AlGa₃P₄ (P4̄3m)
functional: GFN1-xTB (tight binding)
energy of mixing ΔE_mix (reference states: AlP and GaP, both in space group F4̄3m): -34.42 meV atom⁻¹

AlGaP₂ (P4̄m2)
functional: PBE+D3(BJ)
energy of mixing ΔE_mix (reference states: AlP and GaP, both in space group F4̄3m): 3.592 meV atom⁻¹